Calculated properties

rev-vdW-DF2 predicts that monoclinic ordered Sc0.4Ga0.2Al0.4N [No. 12] has an effective mass of electrons of 0.47 mₑ.
r2SCAN meta-GGA predicts that orthorhombic HfSn2SiO8 [No. 47] (+2% biaxial strain in the (001) plane) has an effective mass of electrons of 0.29 mₑ.
PBE+U predicts that rhombohedral Li8HfO6 [No. 148] (remark: doubtful) has an effective mass of electrons of 0.60 mₑ.
r2SCAN meta-GGA gives orthorhombic ZrS2 [No. 29] (+1.5% uniaxial strain along [100]) an effective mass of electrons of 0.79 mₑ.